crystal  system  method  result
GaAs  vanadium replacing Ga  DD-RSH-CAM  shortest V–As bond length, q = 0 2.46 angstrom; V off-site displacement, q = 0 0.09 angstrom; shortest V–As bond length, q = -1 2.50 angstrom; V off-site displacement, q = -1 0.11 angstrom
AlAs  vanadium replacing Al  r²SCAN  shortest V–As bond length, q = +1 2.44 angstrom; V off-site displacement, q = +1 0.06 angstrom; shortest V–As bond length, q = 0 2.47 angstrom; V off-site displacement, q = 0 0.06 angstrom; shortest V–As bond length, q = -1 2.50 angstrom; V off-site displacement, q = -1 0.08 angstrom